Simulation summary

DFT (LDA) gives an Au_Ca (q = 0) center in CaAuAl (#157) (27-atom cell) a D(E) averaged from about 0.4 eV below to about 0.4 eV above EF of 0.513 states/eV per atom.
DFT-r2SCAN gives a Pd_Al (q = 0) center (13-fold site) in Pd5Al6 (#12) (33-atom cell) a D(E) averaged from about 0.4 eV below to about 0.4 eV above EF of 0.332 states/eV per atom.
DFT-PBEsol gives a V_Zr (q = 0) center (next to 4 P) in Zr4GeP2 (#11) (28-atom cell) a D(E) averaged from about 0.4 eV below to about 0.4 eV above EF of 0.515 states/eV per atom.
HSEsol predicts that an O_C center (next to 3 Hf and 3 Nb) in HfTaNb2C4 (#160) (1 in 16) has a D(E) averaged from about 0.4 eV below to about 0.4 eV above EF of 0.228 states/eV per atom.
r²SCAN+SOC gives Hf2Ta2GaSi (#5) a D(E) averaged from about 0.4 eV below to about 0.4 eV above EF of 0.453 states/eV per atom.
SCAN+rVV10 gives an Ag_Au center (next to 2 Si) in Ba2Au3Si (#25) (1 in 12) a D(E) averaged from about 0.4 eV below to about 0.4 eV above EF of 0.526 states/eV per atom.
DFT-PBEsol predicts that TaIr2Cu (#123) has a D(E) averaged from about 0.4 eV below to about 0.4 eV above EF of 0.296 states/eV per atom.
optB88-vdW predicts that a Ru_Ir center (site 1 of 2) in Ti2MnIr2NiAl2 (#115) (1 in 8) has a D(E) averaged from about 0.4 eV below to about 0.4 eV above EF of 0.510 states/eV per atom.